Simulation summary

We ran LDA on substitutional Br on the Se site (BrSe) in WMoS$_3$Se in #160 (ε$_{biaxial}$ = -1.5%, strain plane (0001) in the ordered-cell basis, doping level 1/4) (remark: doubtful: it includes the strain energy of another functional's geometry) and found that its substitution energy is 0.6 eV. When substitutional Hg on the Mg site (HgMg) (site 3 of 3) in Mg$_5$Se$_2$Te$_3$ in #12 (sublattice concentration 1/15) is calculated with WC (remark: doubtful: it includes the strain energy of another functional's geometry), the substitution energy is 2.1 eV. When substitutional Pb on the In site (PbIn) in InTe in #194 (doped at 1 in 16, biaxially strained by -1.2% in the (0001) plane) is calculated with PBE+D3(BJ), the substitution energy is 0.9 eV. We ran GGA-PBEsol on Rb substituting for K in KO3Br in R3m (1 in 7) and found that its substitution energy is 0.0 eV.